Formula & Symmetry & Case & Method & EA [eV] \\
\hline
antiferroelectric KCN (001) & - & 5.3 Å film & LDA & 1.32 \\
NaAcPb2S4 (sodium actinium lead sulfide) & I4/mmm, tetragonal & (100)-oriented surface, thickness t = 5.9 Å & HSE06 & 2.09 \\
BaGaAlTe4 & P4/nbm & (100) surface, 4.2 Å film & BEEF-vdW & 3.72 \\
SnPtS2Se2 & C2/m & sheet, 2 layers & mTASK & 4.52 \\